AlBN2 [P3m1]
functional: DFT (PBE)
length of lattice vector a: 2.870 angstrom
c-axis lattice parameter: 4.682 angstrom
D_calc: 3.271 g cm⁻³
mean nearest-neighbour (NN) spacing: 1.649 angstrom
shortest B–neighbor distance in the first coordination shell: 1.523 angstrom
longest B bond length in the first coordination shell: 1.523 angstrom

ordered Sn0.5Ge1.5SiN4 [No. 6]
functional: DFT (PBEsol)
length of lattice vector a: 7.968 angstrom
cell parameter along the b axis: 3.076 angstrom
c-axis lattice parameter: 8.070 angstrom
D_calc: 4.843 g cm⁻³
mean nearest-neighbour (NN) spacing: 1.791 angstrom
conventional-cell β: 118.9 °